DFT results

r2SCAN+rVV10 predicts that a neutral Cl vacancy in KVCl6 (F-43m) (32-atom cell, from the pure elements) has a defect formation energy of 0.53 eV.
PBEsol gives Zn₃Cd₃S₄Se₂ (C2) an average volume per atom of 22.8 Å³ per atom.
r2SCAN gives the neutral lithium interstitial in Pb₇S₂Se₂Te₃ (C2/m) (42-atom cell) (remark: doubtful) a net spin magnetic moment per cell of 0.367 Bohr magnetons and a largest single-site spin moment (m_max) of 0.024 Bohr magnetons.
PBEsol predicts that Y substituting for Ca in RbCaH3 (Pm-3m) (7.14% Y) (remark: doubtful) has a net spin magnetic moment per cell of 0.250 Bohr magnetons and a largest single-site spin moment (m_max) of 0.042 Bohr magnetons.
HSE06 gives the (11-20) surface of Mn4NiAuN2 (P-6m2) (5.6 Å film) a density of electronic states g(E) within roughly 0.2 eV on either side of the Fermi level of 0.240 states/eV per atom, a spin polarisation near the Fermi level of -14.62 % and a largest single-site spin moment (m_max) of 3.649 Bohr magnetons.
r2SCAN predicts that V substituting for W (next to 2 Se and 4 Te) in a sheet of W2SeTe3 (1 in 12) (remark: doubtful) has a work function Φ of 5.13 eV.
PBEsol predicts that Al₂SrPo₄ (I422) has an average volume per atom of 34.4 Å³ per atom.
LDA gives HfZrSnS2Te3Se (Cm) a density of electronic states g(E) within roughly 0.4 eV on either side of the Fermi level of 0.380 states/eV per atom.
r2SCAN+D3(BJ) gives magnesium hafnate (MgHfO₃) (R-3) an average volume per atom of 11.4 Å³ per atom.
HSE06 predicts that the (11-20) surface of HfPo (P63/mmc) (9.3 Å film) (remark: doubtful: it includes the strain energy of another functional's geometry) has a specific surface energy of 0.70 J/m^2.
mTASK gives Ga₂In₂Ca(100) (I4/mmm) (4.6 Å film) a theoretical energy band gap of 0.00 eV.
HSEsol gives Co₃Si(101) (I4/mcm) (8.0 Å film) a theoretical energy band gap of 0.00 eV. Experiment gives bulk Co3Si (phase not stated) a band gap of 0 eV (metallic, no gap).
PBEsol gives ZnAg₂La (R-3m) a density of electronic states g(E) within roughly 0.2 eV on either side of the Fermi level of 0.701 states/eV per atom, a mean Fermi speed of 4.814 10⁵ m/s, a Hill shear modulus of 25.29 GPa, a Hill Young's modulus E_H of 67.76 GPa, an elastic stiffness constant C11 of 121.1 GPa and an elastic stiffness constant C12 of 63.75 GPa.
HSE06 gives Al₃GaP₃As(11-20) (P3m1) (9.7 Å film) an ionization potential of 6.05 eV.
r2SCAN predicts that Cd substituting for Nb (site 2 of 2) in monoclinic Nb6C5 (C2/m) (1 in 18) has a unit-cell edge length a of 5.520 Å, a b-axis lattice constant of 9.527 Å, a c lattice constant of 5.510 Å, an average distance from the dopant site to its 5 nearest neighbors of 2.474 Å and a change in average atomic volume of 1.331 %.
PBEsol gives RhKSe₂ (R-3m) an average volume per atom of 22.3 Å³ per atom.
HSE06+D3 predicts that a nanosheet of SbSeCl (R-3m) (2 layers) has an ionization potential of 6.24 eV.
HSE06 predicts that HgRbCsTe (P4₂22) has a theoretical energy band gap of 2.52 eV.
HSEsol gives ZnCaSi (P6₃/mmc) (remark: doubtful: the average over energy may be far from the value at the Fermi level itself, and can even change the other way) a density of electronic states g(E) within roughly 0.4 eV on either side of the Fermi level of 0.198 states/eV per atom.
PET-MAD-S 1.6 (machine-learned potential) gives substitutional lithium on the magnesium site in YLaMg₄ (F-43m) (1 in 32) a substitutional energy of 0.30 eV.
HSE06 predicts that hexagonal tantalum disilicide(11-20) (5.6 Å film) has a density of electronic states g(E) within roughly 0.2 eV on either side of the Fermi level of 0.354 states/eV per atom.
PBEsol gives InTiY₂N (P4/mmm) a formation enthalpy of -1.01 eV per atom.
r2SCAN gives substitutional cadmium on the iridium site in Ir₃Nb (Pm-3m) (1 in 24) a substitutional energy of 2.14 eV.
r2SCAN+D3(BJ) predicts that substitutional nitrogen on the sulfur site (site 1 of 5) in PtSn₃S₅Se₃ (Pm) (1 in 10) (remark: doubtful) has a substitutional energy of 3.02 eV.
r2SCAN gives AlGa₂Fe₆(100) (C2/m) (7.9 Å film) (remark: doubtful: the cells may differ in a second way, such as a distortion that only some of them made, so their differences needn't come from the stated change) a density of electronic states g(E) within roughly 0.2 eV on either side of the Fermi level of 0.433 states/eV per atom and a spin polarisation near the Fermi level of -30.34 %.
PET-MAD-S 1.6 (machine-learned potential) gives RuCaAsF (P4/nmm) an elastic stiffness constant C44 of 36.77 GPa, a Poisson's ratio (Voigt–Reuss–Hill average) of 0.278, a longitudinal sound velocity v_l (polycrystalline) of 4.960 km s⁻¹, a shear sound speed (polycrystalline) of 2.750 km s⁻¹ and a Debye temperature Θ_D from the average sound velocity of 356.7 K.
PET-OMat-S+D3(BJ) (machine-learned potential) predicts that ScSbSe2Te (Cm) has a Hill shear modulus of 22.92 GPa, a Hill Young's modulus E_H of 57.07 GPa and a Poisson's ratio (Voigt–Reuss–Hill average) of 0.245.
r2SCAN predicts that the neutral gold self-interstitial in AuRbS₂O₈ (P-1) (36-atom cell) has a net spin magnetic moment per cell of 1 Bohr magnetons and a largest single-site spin moment (m_max) of 0.501 Bohr magnetons.
r2SCAN+rVV10 predicts that substitutional hafnium on the tin site in 4H-tin(IV) sulfide (25% Hf) (remark: doubtful) has a c lattice constant of 11.94 Å.
HSE06 gives the (11-20) face of aluminium (Al) (R-3m) (11.4 Å film) (remark: doubtful) a density of electronic states g(E) within roughly 0.2 eV on either side of the Fermi level of 0.329 states/eV per atom.
HSE06 gives Mo₄Ta₅(100) (I4/mmm) (4.8 Å film) a work function Φ of 3.63 eV.
r2SCAN gives a neutral missing arsenic atom (next to 4 Al) in Al₅Ga₃P₄As₄ (R3m) (48-atom cell, from the pure elements) a defect formation energy of 4.39 eV.